added Al atom in a-Ni50Ta50, seeded in the largest open-volume sites and relaxed, site-averaged
functional: r2SCAN meta-GGA
remark: not checked against measurements; a learned potential made the glass
solution energy referenced to bulk Al: -0.03 eV
E_sol at the saddle point of the easiest hop, referenced to bulk Al: 1.10 eV

α-cristobalite SiO2(101) with 2.4 OSiMe3 and 2.4 OH per nm², C atom (in C4H12N2Sn, which has no bond to the surface; bonded to 3 H and N; one of 4 alike) of reacted Sn(NMe2)4 (split into C4H12N2Sn (with no bond to the surface), C2H6N (on Si) and C3H9N (with CH3 from the slab, with no bond to the surface)), coverage 0.61 per nm²
functional: HSE06 ΔSCF on r2SCAN+rVV10 geometries
remark: its lab check passed, but had no case like this; one of several forms of this termination; other products may be lower
binding energy Eb of the carbon 1s level with respect to the vacuum level of the surface without adsorbates (calibrated to one measured line): 289.90 eV

Ni2GeP [Pbcm], r²SCAN geometry, cell setting with c < b < a
functional: HSE06 hybrid DFT
ρ₀λ product along a (constant mean free path approximation): 13.2 ×10⁻¹⁶ Ω m²
(ρ₀λ)_b, constant mean free path: 9.58 ×10⁻¹⁶ Ω m²
ρ₀λ product along c (constant mean free path approximation): 9.83 ×10⁻¹⁶ Ω m²
ρλ product (constant mean free path, from the direction-averaged conductivity): 10.7 ×10⁻¹⁶ Ω m²

amorphous oxide of In and Ga in the atomic ratio 1:5, H atom (of a hydroxyl; nearest O at 0.976 and 1.84 Å; its O has Ga at 1.98 Å (which has 5 O), In at 2.29 Å (5 O), In at 2.57 Å (4 O)) at interstitial H (charge -1; as a hydroxyl; nearest metals Ga at 2.6 Å, Ga at 2.6 Å, In at 2.8 Å, Ga at 3.1 Å and Ga at 3.1 Å)
functional: LAK on r2SCAN geometries
remark: such values missed their lab check, which had only other elements; a learned potential made the glass; metals trap two of the electrons, and in HSE06 such forms are almost never as stable as charge +1
²H QCC (C_Q): 0.257 MHz
electric-field-gradient (EFG) asymmetry η: 0.04

gaseous P(CF3)2, name: bis(trifluoromethyl)phosphorus
functional: ωB97X-D3(BJ)
zero point energy (ZPE): 0.798 eV

sapphire (Al2O3), gallium dopant on an aluminum site (Ga_Al), net magnetization 1 μB (q = -1), 0 μB (q = -2)
functional: HISS
remark: one charge is never the lowest (negative U); such values missed their lab check
vertical electron photoionization energy of the defect in charge state -2: 3.37 eV
vertical emission energy for radiative hole capture at charge state -2: 6.08 eV

gaseous TeO, name: tellurium monoxide
functional: ωB97M-V//ωB97X-D3(BJ)
EA_adiab: 1.74 eV

aqueous cleavage of the B-O bond of B(OH)2-OSi(OH)3 (a cluster model of borosilicate glass) by acetic acid, 3 additional explicit water molecules, 1 M etchant, associative mechanism
functional: ωB97M-V/C-PCM//B3LYP-D4
remark: this method missed its lab check; in ωB97M-V/SMD it lies below a neighboring minimum, so is no barrier from that side
G(TS2) − G(separated reactants) for H transfer at 25 °C: 56.6 kJ/mol

pristine W(110), reaction [C4H10N]* + MoCl5 → Cl* + [C4H10N]MoCl4 at a full inhibitor layer of butylamine (bound by BuNH2 → C4H10N* + ½ H2; 6.1 per nm²), 1.48 nm² surface unit cell, gas-phase pressure of 10 Pa
functional: transition-state theory on r2SCAN+rVV10
remark: not checked against measurements; each molecule is taken to wait as the bound ion; from a constrained structure, not a true saddle; the adsorbed precursor is ionized, so this holds only at about one per cell; the top may be a constrained point on the way into the layer; with estimated vibrations
Arrhenius Ea of the reaction from the adsorbed state at 400 °C: 1.63 eV
log10(ν / s⁻¹) of the reaction out of the adsorbed state at 400 °C: 12.2
decadic logarithm of the rate coefficient in s⁻¹ for reaction out of the adsorbed state at 400 °C: 0.0

reaction TaCp(CO)4(g) + 2/3 Si3H8(g) → TaSi2(s) + 5/2 C2H4(g) + 4 CO(g) + 1/6 H2(g)
functional: rev-vdW-DF2
remark: this method missed its lab check, putting depositions too far uphill
electronic reaction energy ΔEr: 2.02 eV
Gibbs free energy of reaction at 200 °C and 1 bar partial pressure of each gas: -1.31 eV
Gibbs free energy of reaction at 300 °C and 1 bar partial pressure of each gas: -2.00 eV
Gibbs free energy of reaction at 400 °C and 1 bar partial pressure of each gas: -2.68 eV

gaseous RhCp(C2H4)(CO), name: carbonyl(cyclopentadienyl)(ethylene)rhodium
functional: ωB97M-V//ωB97X-D3(BJ)
carbon 2p content of the orbital vacated by vertical electron removal: 66 %
rhodium 4d content of the orbital vacated by vertical electron removal: 26 %
oxygen 2p content of the orbital vacated by vertical electron removal: 5 %
rms radius of the orbital vacated by ionization without geometry relaxation: 2.1 angstrom

gaseous tBuF⁺, doublet, cation of: tert-butyl fluoride
functional: ωB97X-D3(BJ)
zero point energy (ZPE): 3.259 eV

gaseous VH, name: vanadium monohydride
functional: CCSD(T)//ωB97X-D3(BJ)
remark: not checked against measurements
vertical ionization energy: 6.96 eV
adiabatic ionization energy (AIE): 6.96 eV
electron affinity (vertical): 0.67 eV
EA_adiab: 0.69 eV
vertical electron detachment energy of the anion: 0.71 eV

H-covered diamond(111), neutral Ge atom on C's site, 0.88 nm² cell
functional: rev-vdW-DF2//r2SCAN+rVV10
remark: r2SCAN+rVV10 missed its lab check
segregation energy from the eighth atomic layer to the top atomic layer (negative if favourable): -2.70 eV
segregation energy from the eighth atomic layer to the second atomic layer (negative if favourable): -1.80 eV
segregation energy from the eighth atomic layer to the third atomic layer (negative if favourable): -0.72 eV
segregation energy from the eighth atomic layer to the fourth atomic layer (negative if favourable): -0.14 eV

(2×2)-O/Ru(0001) (0.25 ML, hcp hollow), C atom (bonded to H and 2 C, and to O of the surface) of intact adsorbed benzaldehyde, at a coverage of 0.99/nm²
functional: r2SCAN+rVV10
remark: a bond of the surface opens
C-H bond distance: 1.10 angstrom
shortest C–C bond: 1.51 angstrom
length of the longest carbon–carbon bond: 1.52 angstrom
adsorbate–surface C–O bond length: 1.45 angstrom
height above the topmost non-hydrogen atom of the adsorbate-free surface: 1.3 angstrom

[Ce(H2O)8]³⁺(aq) + NH2OH(aq) ⇌ [Ce(NH2OH)(H2O)7]³⁺(aq) + H2O, ligand, in any protonation state: hydroxylamine
functional: r2SCAN-D4/SMD//B3LYP-D4 with 12 explicit outer waters
remark: the same calculation in ωB97M-V/SMD missed its lab check; the method's mean absolute error on like measurements is 1.9 log units; Ce's f orbital was held fixed, which can move it by several kJ/mol
decadic logarithm of the complexation constant at 25 °C: 2.7

unmodified Cu2O (111) surface, ordered monolayer of the carboxylic acid C19H38O2 (R-COOH → RCOO* + H*, R = octadecyl, H* on a surface anion), 3.23 molecules/nm², 1 per cell
functional: BEEF-vdW on rev-vdW-DF2 geometries
remark: not checked against measurements; a non-stoichiometric surface may be more stable; protons moved, so the layer isn't quite the equation's product; includes a rearrangement of the surface
ΔE_rxn per molecule (vs uncoated surface + gas, negative if favourable): -2.59 eV

Zn in place of one Si atom 4.4 Å below the Co/Si-terminated CoSi(100) surface
functional: r2SCAN+rVV10 on rescaled rev-vdW-DF2 geometries
remark: the same calculation in rev-vdW-DF2 missed its lab check on pure metals; the slab may have a lower magnetic state; the clean slab may be magnetic
formation energy of substitutional Zn on the Si site (referenced to the elemental solids): 1.25 eV

Ga dangling bond backed by two As atoms and one O atom near the Al2O3 interface with the cation-terminated (001) face of In0.5Ga0.5As, 0.5 Å into the In0.5Ga0.5As from interface 2, the lower cation-terminated (001) face of In0.5Ga0.5As against Al2O3, total charge 0, reaction: Ga-H + H2O → Ga-OH + H2
functional: RPBE
remark: one path at one site in one model; an end point may not be fully relaxed; the path dips below its end; the products have a lower arrangement; not checked against measurements
final-state energy EFS measured from the neutral passivated site and gas-phase H2O at infinite separation: 0.48 eV

alpha-Sb2Te3, boron dopant on a tellurium site (B_Te), 6c Wyckoff site, 3 Sb neighbors, mean distance 3.00 Å
functional: r2SCAN+rVV10
remark: this charge state isn't settled
distance between B and its nearest neighbor Te in the +1 charge state: 2.27 angstrom
off-center distance of the B dopant, charge state +1: 2.05 angstrom
distance between B and its nearest neighbor Sb in the -2 charge state: 2.26 angstrom
off-center distance of the B dopant, charge state -2: 0.64 angstrom
distance between B and its nearest neighbor Sb in the -3 charge state: 2.21 angstrom
off-center distance of the B dopant, charge state -3: 0.59 angstrom

defect complex of an oxygen vacancy and an added nitrogen atom near the a-Al2O3/a-InGaZn4O7 heterointerface, z = 0.4 Å into amorphous Al2O3, with z = 0 at interface 2
functional: HSE06 hybrid DFT
remark: one site in one model; shallow levels aren't counted
equilibrium charge state for EF = E_VBM of a-InGaZn4O7: 1 e
defect charge state with the Fermi level at the conduction band edge of amorphous InGaZn4O7: -1 e

gas-phase reaction Co(tfac)2 → Co(tfac) + tfac, tfac: trifluoroacetylacetonato
functional: a collision-limit estimate on ωB97M-V//PBE0-D3(BJ)
remark: not checked against measurements
common logarithm of an upper bound on the high-pressure-limit rate constant in s⁻¹ at 200 °C: -28.4
common logarithm of an upper bound on the high-pressure-limit rate constant in s⁻¹ at 300 °C: -19.8
common logarithm of an upper bound on the high-pressure-limit rate constant in s⁻¹ at 400 °C: -13.8

a-Si3N4 with an areal density of 4.3 per nm² for NH2 and 4.3 per nm² for NH, bis(2,4-dimethylpentadienyl)ruthenium adsorbed on a full inhibitor layer of acetylacetone (enol) (bound by Hacac + NH2* → C5H7O2* + NH3; 3.4 per nm²), less one molecule per cell,, 1.16 nm² surface unit cell, gas-phase pressure of 10 Pa
functional: transition-state theory on HSE06-D3(BJ)//r2SCAN+rVV10
remark: not checked against measurements; one patch of a glass that a learned potential made; the slab has a lower form; with estimated vibrations
log10(equilibrium coverage) of the molecularly adsorbed species at 250 °C, as a fraction of sites and with reactions neglected: -8.1

threefold-coordinated C atom on a top-layer Si site (three C neighbors, one dangling bond) near the polar 4H-SiC/SiO2 interface in model 4, 0.9 Å into the 4H-SiC from interface 1, the Si face, (0001), of 4H-SiC against SiO2, total charge 0, reaction: C• + HF → C-F + H
functional: RPBE
remark: one path at one site in one model; not checked against measurements
ΔEIS vs. DB⁰ + HF(g): 0.33 eV
TS energy referenced to the separated reactants, neutral dangling bond and gas-phase HF: 2.80 eV
ΔEFS vs. DB⁰ + HF(g): 2.13 eV
energy of the separated products relative to the separated reactants: 1.82 eV